Crystal & Space group & Case & Functional & Result \\
\hline
tetragonal ErPt$_2$Si$_2$ & I4/mmm, no. 139 & (103) surface plane, Pt-terminated, with Si beneath & DFT-r2SCAN & outer atoms move out from slab middle (Pt) -0.40 Å \\
Sr5In3 & I4/mcm & (112) surface, ending in half a plane of Sr over Sr & DFT-r2SCAN & outer atoms move out from slab middle (Sr) -0.32 Å \\